Compound, Space group, Method, Result
LiAlSnO4, Imma, DFT (r2SCAN), hull distance 57 meV/atom; energy of cohesion 5.27 eV per atom; D_calc 4.82 g/cm^3; formation energy with SOC -2.437 eV per atom
Cu4O9As2, Pnma, r2SCAN+U, distance between the nearest arsenic and oxygen atoms 1.64 Å; distance between the nearest copper and oxygen atoms 1.86 Å
Ca2SrGeO, P4/mmm, DFT (r2SCAN), modulus of the calcium nuclear quadrupole coupling e²Qq/h 4.14 MHz; frequency of the uppermost Ca NQR line 0.888 MHz; Ge-site Vzz 4.76 ×10²¹ V/m²; η of the EFG at Ge 0.00; modulus of the germanium nuclear quadrupole coupling e²Qq/h 22.6 MHz; frequency of the uppermost Ge NQR line 3.76 MHz
LiGa(SO4)2, C2/m, r2SCAN + spin-orbit coupling, SOC-induced valence-band spin splitting 0.00 meV; α (VB spin splitting) 0.00 eV Å; conduction-electron spin splitting 0.00 meV; CB spin-splitting coefficient α 0.00 eV Å